DFT results

Compound	Symmetry	Case	Theory	Nearest-neighbor distance of O in bulk, q = +1 [Å]	q_Löwdin(O), bulk, defect charge +1 [e]
GaP	F-43m	O on P's site at the P core of the 30° Shockley partial, Burgers vector 1/6⟨112⟩, line along ⟨110⟩, glide plane (111), core structure: glide set, with its core atoms paired along the line, one defect per 15.4 Å of line	DFT-r2SCAN	2.02	-0.67